Q: What does PBEsol on r2SCAN geometries give for Sc diffusing by the vacancy mechanism in OsAl [Pm3̄m, #221] (on Al's site, paired with a vacancy of Al) (remark: not checked against measurements; an upper bound; activation energies built on it missed their lab check)?
A: The migration energy for three-dimensional diffusion is 4.04 eV and the highest transition-state energy among the impurity hops, referenced to the ground-state impurity–vacancy complex is 3.89 eV.

Task: estimate the r²SCAN result for the S_C-As_Si complex in 4H-SiC (in its lowest form at each charge) (remark: the pair may not be bound; not checked against measurements).
Answer: ΔV_rel (q = +3, EF = EV) 12.4 Å3, V_rel (q = +3, EF = CBM) 13.4 Å3, linear strain dependence of the formation energy under in-plane biaxial tension on (001), defect charge +3, Fermi level pinned at the valence band edge -428 meV/%, rate of change of the formation energy with uniaxial-stress tensile strain along [100], q = +3, Fermi energy at the valence band edge, lowest value over orientations -173 meV/% and max. dE_f/dε over orientations (uniaxial stress ∥ [100], tensile ε > 0, q = +3, EF = E_VBM) -170 meV/%

Q: What does HSE06 on r2SCAN geometries give for an In atom (bonded to 6 O at 2.06 to 2.47 Å) in amorphous indium gallium oxide with an atomic In:Ga ratio of 3:1 (defect-free, quenched sample 7) (remark: such values missed their lab check, which had only other elements; a learned potential made the glass)?
A: The ¹¹⁵In nuclear quadrupole coupling constant (C_Q) is 346 MHz.

Task: estimate the RPBE + harmonic transition-state theory on rescaled r2SCAN geometries and vibrations result for diffusion of interstitial Ar in ScAl [Pm3̄m, #221] (under 1 bar of Ar, as if the solution stayed dilute and no compound formed) (remark: not checked against measurements; the whole cell distorts at a saddle, so it may depend much on the cell's size).
Answer: log10 permeability in atoms/(m·s) at 100 °C -93.6, log10 permeability in atoms/(m·s) at 400 °C -44.8 and log10 permeability in atoms/(m·s) at 800 °C -22.0

Task: estimate the HSE06 result for N on O's site next to Sc on Hf's site in HfO2 [Pca21] (in its lowest form at each charge) (remark: not checked against measurements).
Answer: ΔV_rel (q = +3, EF = EV) 7.5 Å3 and V_rel (q = +3, EF = CBM) 11.7 Å3

Q: What does r2SCAN-D4/SMD//B3LYP-D4 give for Y–O bond cleavage in the yttrium silicate cluster model Y(OH)₂(H₂O)–OSi(OH)₃ by HF with H₃O⁺ in aqueous solution (3 further explicit waters, etchant at 1 mol/L, its parts already together, an alternative to the lowest path found, a path on which the metal first binds the new group) (remark: this method missed its lab check; the metal has fewer neighbors than in many solids, so may react far more easily than its film; the metal may hold too few waters; ωB97M-V's barriers on metals are below measured ones; forms with a further bridge, which can be much lower, were left out)?
A: The Gibbs energy of activation at 25 °C taken as the largest increase from the reactants or any preceding minimum is 43.0 kJ mol⁻¹.

Task: estimate the HISS result for a Si vacancy defect near the (001) Si/Si₄O₅N₂ interface (3.3 Å into the Si from interface 2, at a site bonded to 4 Si) (remark: one site in one model; includes a wider rearrangement of the stack; the carrier is trapped on other atoms nearby; its rebonding leaves an atom further out short of a bond; not converged with the cell's size; a broken-symmetry spin state; the same calculation in HSE06 missed its lab check).
Answer: thermodynamic transition level ε(+1/0) relative to the Si valence band maximum 0.44 eV

Q: What does r²SCAN give for an O atom (bonded to 2 In and 2 Zn; to 1 In and 2 Zn without the defect; 3.82 Å from the defect) at an O vacancy holding one H (charge -1; as H on metal; the missing O was bonded to 3 In and 1 Zn; nearest metals Zn at 1.8 Å, In at 1.9 Å, Zn at 2.0 Å, In at 2.8 Å and In at 3.7 Å) in amorphous indium zinc oxide with an atomic In:Zn ratio of 1:3 (remark: not checked against measurements; a learned potential made the glass; it may ionize in a larger cell; metals trap two of the electrons, and in HSE06 such forms are almost never as stable as charge +1; includes a lasting rearrangement of the glass; without the cell's charged background, about 0.2 eV higher per unit of positive charge; with the core hole its sign may differ)?
A: The O 1s binding energy shift without final-state effects, relative to the O average in the defect-free film is 0.26 eV and the initial-state oxygen 1s core-electron binding energy minus that of the same atom without the defect is 0.50 eV.

Q: What does HISS give for a C dangling bond with three Si back bonds near the interface of SiO₂ on 4H-SiC{0001} polar faces (0.8 Å into the 4H-SiC from interface 2, the C face, (000-1), of 4H-SiC against SiO2, total charge 0, reaction: C-H → bare C + H in a nearby bond) (remark: one path at one site in one model; the same calculation in HSE06 missed its lab check)?
A: The ETS − EIS is 4.03 eV, the Ea,rev is 0.34 eV and the total-energy change from initial to final state is 3.69 eV.

Q: What does r2SCAN+rVV10 give for perovskite CaTiO₃:Nd,Al (1 Nd_Ca + 1 Al_Ti per 8 f.u.) (one quasi-random cell, stress-free, space group P1) (remark: not checked against measurements)?
A: The mean bond distance around Al is 1.920 angstrom, the minimum bond length around Al is 1.907 angstrom, the effective co-ordination number of aluminum is 6, the greatest distance of any Al atom from its ideal site is 0.01 angstrom and the greatest distance of any O atom from its ideal site is 0.48 angstrom.

Q: What does r²SCAN give for a Ga atom (bonded to 5 O; 3.83 Å from the defect) at an O vacancy with one H 2.3 Å away (charge -1; as H on metal; the missing O was bonded to 1 In and 3 Ga; the metals nearest to the vacant site are Ga at 1.6 Å, Ga at 1.7 Å, Ga at 2.3 Å, In at 2.7 Å and Ga at 3.3 Å) in amorphous indium gallium oxide with an atomic In:Ga ratio of 1:2 (remark: such values missed their lab check; a learned potential made the glass; metals trap two of the electrons, and in HSE06 such forms are almost never as stable as charge +1; the sign means little, as η is near 1)?
A: The gallium-71 quadrupolar coupling C_Q is -16.5 MHz and the electric field gradient asymmetry parameter is 0.92.

Task: estimate the PBEsol result for the (501) face of Pt [Fm3̄m, #225] (unreconstructed, vicinal to (100)) (remark: not checked against measurements).
Answer: surface energy 2.3 J m⁻²
In the lab, Pt (Fm-3m) shows a mean surface energy of 2.28 J/m² (polycrystal).

Q: What does PBEsol on HSE06 geometries give for the Si_Ga-O_P complex in GaP (charge -1, spin 1/2, about C1 symmetry, nucleus: Ga with 3 P at 2.42 to 2.57 Å and 1 Ga at 2.81 Å, 2.81 Å from the atom with the most spin) (remark: this charge is never the stable one)?
A: The N↑ − N↓ in the atom's Voronoi cell is 0.129 electrons.

Q: What does ωB97X-D3(BJ) give for gaseous Nb(iPr)F4 (name: tetrafluoro(isopropyl)niobium)?
A: The maximum F-Nb-F angle is 172 deg.

Q: What does PBEsol give for Ag solute at the (112̄3)[11̄00] symmetrical tilt grain boundary in hcp Ru (one solute atom per 0.83 nm²) (remark: the same calculation in r2SCAN missed its lab check)?
A: The lowest segregation energy, referenced to a substitutional site in bulk Ru (negative values favour segregation) is -1.20 eV.

Task: estimate the r2SCAN-D4/SMD//B3LYP-D4 result for HF₂⁻(aq) with NH₄⁺(aq) cleaving the Si-Si bond of Si(OH)₂-Si on an edge of a ten-atom silicon cluster capped with H modelling a (100) surface (3 further explicit waters, etchant at 1 mol/L, its parts already together, associative path) (remark: this method missed its lab check).
Answer: Gibbs energy of activation at 25 °C taken as the largest increase from the reactants or any preceding minimum 48.4 kJ mol⁻¹ and log10(k_Eyring/s⁻¹) per bond at 25 °C with 1 mol/L pre-associated etchant 4.3

Task: estimate the RPBE//rev-vdW-DF2 result for atomic H adsorbed on Al/Rh-terminated RhAl(110) precovered with 5.9 AlCl per nm² (1.01 nm² cell) (remark: the same calculation in rev-vdW-DF2 missed its lab check on clean surfaces).
Answer: formation energy E_f with respect to gaseous H₂ 0.16 eV and adsorption energy penalty vs. the clean surface (positive = weaker binding) 0.53 eV

Task: estimate the ωB97M-V/SMD//B3LYP-D4 result for the second transition state in the aqueous cleavage of the Si-N bond of SiF3-N(CH3)2 (a cluster model of SiCN) by OH⁻ (3 further explicit waters, etchant at 1 mol/L, associative path; at this point: H transfer).
Answer: WBI(Si–N_leaving) 0.57, IAO-derived charge of the silicon center 1.97 e and IAO atomic charge on the departing N atom -0.59 e

Q: What does r2SCAN+rVV10 give for the reaction N-H* + [Cu(iPr-amd)]2 → N-Cu2(iPr-amd)* + HiPr-amd (first ligand exchange; iPr-amd = N,N'-diisopropylacetamidinato) on β-Si₃N₄(0001) surface with 6.0 NH₂/nm² and 6.0 NH/nm² (1.50 nm² cell) (remark: crowded by its periodic images)?
A: The vibrational zero-point contribution to the energy barrier from the adsorbed state is -0.13 eV and the ΔZPE (separated reactants → transition state) is -0.13 eV.

Q: What does DD-r2SCAN give for Tc on Si's site in α-quartz SiO2 [P3221] (net spin 4 μB at charge -1 and 3 μB at charge -2) (remark: such values missed their lab check)?
A: The relaxation energy in charge state -1, from the equilibrium geometry of charge state -2 is 1.08 eV, the Huang-Rhys parameter for charge state -1, from the relaxed geometry of charge state -2 is 35, the effective phonon frequency ħΩ for charge state -1 in the -1/-2 configuration coordinate diagram is 23 meV, the relaxation energy in charge state -2, from the equilibrium geometry of charge state -1 is 1.14 eV, the Huang-Rhys parameter for charge state -2, from the relaxed geometry of charge state -1 is 34 and the effective phonon frequency ħΩ for charge state -2 in the -1/-2 configuration coordinate diagram is 26 meV.

Task: estimate the HSE06 result for the V_Ge-In_Ge complex in Ge (at the measured lattice, charge 0, spin 1/2, about C2h symmetry, nucleus: Ge with 4 Ge at 2.45 to 2.46 Å, 8.22 Å from the atom with the most spin, mean of 2 alike) (remark: probably depends on the cell's size; sensitive to the k-mesh; the isotropic part lacks core polarization).
Answer: ⁷³Ge hyperfine principal value A1 (ordered by increasing magnitude) -6.46 MHz, ⁷³Ge principal hyperfine coupling constant of intermediate magnitude -6.48 MHz and ⁷³Ge A-tensor eigenvalue of largest magnitude -7.03 MHz

Task: estimate the PBEsol on HSE06 geometries result for an O vacancy with added 2 H (charge +4; 0.3 Å into the amorphous HfO2 from the interface; nearest its centre are H at 2.2 Å, O at 2.3 Å and O at 2.3 Å) in a stack of bilayer of a-HfO₂ on top of a-SiO₂ (remark: atoms' shifts narrowly missed their lab check; one small model of the interface; includes a wider rearrangement of the stack; an unsure alignment; the passivant doesn't stay bonded at the defect).
Answer: defect-induced initial-state O 1s binding-energy shift for one atom 2.3 Å from the defect center (lower-valued of 2 site types at that distance) 0.42 eV, initial-state O 1s core-electron binding energy shift (ΔCEBE) induced by the defect on one atom lying 2.3 Å from its centre, the higher in value of 2 classes at that radius 1.57 eV, initial-state contribution to the defect-induced O 1s binding-energy shift of an atom 2.6 Å from the defect's center 0.72 eV, initial-state contribution to the defect-induced O 1s binding-energy shift of an atom 2.7 Å from the defect's center 3.32 eV, initial-state contribution to the defect-induced Si 2p binding-energy shift of an atom 2.7 Å from the defect's center 2.06 eV and initial-state contribution to the defect-induced Hf 4f binding-energy shift of an atom 2.9 Å from the defect's center 0.95 eV

Task: estimate the HSE06 result for Rh_Ti in cubic SrTiO₃.
Answer: maximum stable charge state 2 e and q_min (lowest stable charge state) -1 e

Task: estimate the r2SCAN+rVV10 result for the reaction HBr(g) → Br(surface) + 1/2 H2(g) on Ag(111) + 1.2 Br/nm² (adsorbed on the bare surface) (0.86 nm² cell) (remark: this method missed its lab check).
Answer: avg. reaction energy, zero to current coverage -1.44 eV